* Li2Ta2SeS3 (space group P3m1): DFT-PBEsol mean atomic volume 15.8 Å^3/atom
* Sn$_2$Zn$_2$Sr$_3$ (space group Immm), under biaxial strain of +3% in the (001) plane: BEEF-vdW mean atomic volume 33.7 Å^3/atom